Simulation summary

Rb<sub>2</sub>Cd<sub>5</sub>As<sub>4</sub> (rubidium cadmium arsenide) (space group #63), (100) surface
functional: r2SCAN+rVV10
specific surface energy: 0.51 J m-2

magnesium manganite (MgMn<sub>2</sub>O<sub>4</sub>) (space group #141)
functional: r2SCAN+U
total magnetic moment per atom: 0.00 μ_B/atom
measured: MgMn2O4 (phase not stated): saturation moment per atom 0.029 μB (4.2 K, approximate)